Formula, Space group, System, Functional, Remark, Result
pristine Ru(0001) slab, -, "band of the bend of CH bonded to two C and Co (mixed with the skeletal bend at CH bonded to two C and Co; the 6th highest in wavenumber of 6 such; 5 modes per cell) at the reacting site after the step CoCp(CO)2 → Co(C5H5)(CO)* + CO*, A_cell = 1.0 nm²", PBEsol, not checked against measurements; the product may have lower forms, "infrared intensity (per cell, field normal to the surface) 29 km/mol"
"H3O⁺-assisted scission of the Hf–O bond of Hf(OH)3–OY(OH)2(H2O), a cluster model of doped or mixed HfO2, by HF in aqueous solution", -, "3 additional explicit water molecules, 1 M preassociated etchant, incoming ligand binds to the metal first", LC-ωPBE-D3(BJ)/SMD//B3LYP-D4, "this method missed its lab check; the metal has fewer neighbors than in many solids, so may react far more easily than its film; the metal may hold too few waters; ωB97M-V's barriers on metals are below measured ones; forms with a further bridge, which can be much lower, were left out", "Gibbs energy barrier at 25 °C (largest rise from the reactants or any minimum reached first) 48.6 kJ/mol; log10 of the Eyring rate per bond in s⁻¹ (25 °C, 1 mol/L of preassociated etchant) 4.3"
reaction Al(CH3CH(CH2)CH3)(Me-amd)* → Al(Me-amd)* + CH3CH(CH2)CH3* on Al/Cu-terminated θ-CuAl2(101), -, "Me-amd: N,N'-dimethylacetamidinate", optB88-vdW//rev-vdW-DF2, this method puts whole depositions too far uphill, reaction energy (each species adsorbed separately) 0.26 eV
diamond (carbon), -, "Tc at a substitutional site, charge +1, spin 1, about Td symmetry, nucleus: C with 4 C at 1.54 Å, 3.57 Å from the atom with the most spin, mean of 6 alike", HSE06, -, principal ¹³C hyperfine value (smallest in size) -0.32 MHz; principal ¹³C hyperfine value (middle in size) -0.33 MHz; principal ¹³C hyperfine value (largest in size) 1.04 MHz; core-polarization part of the isotropic ¹³C hyperfine coupling -0.01 MHz
"bare WC(0001), ending in W", -, "ordered monolayer of the carboxylic acid C9H18O2 (R-COOH → RCOO* + ½ H2, R = octyl), areal density 5.47 nm⁻², 2-molecule supercell", rev-vdW-DF2, this kind of calculation missed its lab check, "monolayer thickness (from the uncoated surface's top atom to the molecules', not counting H) 11.6 Å"
Si-site P near the boundary between SiO2 and polar-face 4H-SiC, -, "in 4H-SiC, 1.4 Å from C-face SiO2/4H-SiC(000-1) interface 2, site coordinated by 4 C", TASK, one site in one model; one charge is only metastable; the same calculation in HSE06 missed its lab check, transition level above valence band of 4H-SiC (+1/-1) 3.86 eV
trigonal Cu2Al3, P-3m1, "unsupported nanowire of diameter 1.16 nm with its axis along [2-1-10], made, 30 atoms per unit cell, composition Al18Cu12", PBEsol on rescaled r2SCAN geometries, not checked against measurements, excess energy over the bulk crystal (0 K) 0.502 eV/atom; excess energy per nominal surface area (0 K) 1.61 J/m²
α-cristobalite SiO2(101) with a trimethylsiloxy grafting density of 2.4 nm⁻² and 2.4 OH groups per nm², -, "gain peak (mostly the O-H stretch of weakly hydrogen-bonded OH bonded to Si) in the infrared difference spectrum (after less before, reacting groups only, field normal to the surface, 20 cm-1 line width) of the step O-H* + HfCl4 → O-HfCl3* + HCl, A_cell = 1.6 nm²", r2SCAN+rVV10, such values missed their lab check in r2SCAN+rVV10; one of several forms of this termination; the product may have lower forms, harmonic wavenumber 3806 cm-1